Formula; Case; Method; Remark; Desorption energy [eV]
otherwise clean GaP(110) surface; reaction CH3* → CH3(g) (desorption of a radical) at a surface Ga atom, an adjacent P free of adsorbates, cell area 1.25 nm²; rev-vdW-DF2//r2SCAN+rVV10; not checked against measurements; 1.34
otherwise clean GaAs(110) surface; reaction In(CH3)2* → InCH3* + CH3(g) (desorption of a radical) at a surface As atom, 1.35 nm² supercell; HSE06-D3(BJ)//r2SCAN+rVV10; not checked against measurements; 2.34